Calculated properties

Crystal	System	Method	Remark	Result
V_O with NH added, near the amorphous Al2O3/amorphous In3GaZn2O8 interface	0.4 Å into the amorphous In3GaZn2O8 from interface 1	TASK	one site in one model; a metastable level in HSE06; the glass itself may hold the carrier; its depth differs with its charge; the same calculation in HSE06 missed its lab check	transition level above valence band of amorphous In3GaZn2O8 (+2/+1) 0.83 eV
carbon on the oxygen site with added hydrogen near the interface of a-HfO2 on a-In3GaZn2O8	2.5 Å into the amorphous In3GaZn2O8 from interface 1	HISS	one site in one model; a metastable level in HSE06; the glass itself may hold the carrier; the passivant doesn't stay bonded at the defect; includes a wider rearrangement of the stack; its depth differs with its charge; the same calculation in HSE06 missed its lab check	transition level above valence band of amorphous In3GaZn2O8 (+4/+3) 2.37 eV